Simulation summary

| compound | case | method | remark | result |
|---|---|---|---|---|
| m-ZrO2 (-111) slab in vacuum (P21/c, 5 cation layers) | with 3 adsorbed HCl per face in a 44 Å² surface unit cell | r²SCAN+rVV10 | not checked against measurements | separation of cation layers 1 and 2 (layer 1 outermost, mean of the two faces) 3.171 Å; separation of cation layers 2 and 3 (layer 1 outermost, mean of the two faces) 3.177 Å |
| freestanding (001)-oriented HfO2 thin film 5 cation layers thick, cut from the ferroelectric orthorhombic Pca2_1 phase | polar axis: c, adsorbates: none, face labels: as-cut polarization | r²SCAN+rVV10 | not checked against measurements; the film left that phase as it relaxed, and what it became depends on the search | vertical distance from cation layer 1 to cation layer 2, counted from the surface with positive bound charge 2.650 Å; vertical distance from cation layer 2 to cation layer 3, counted from the surface with positive bound charge 2.649 Å; vertical distance from cation layer 3 to cation layer 4, counted from the surface with positive bound charge 2.626 Å; vertical distance from cation layer 4 to cation layer 5, counted from the surface with positive bound charge 2.732 Å |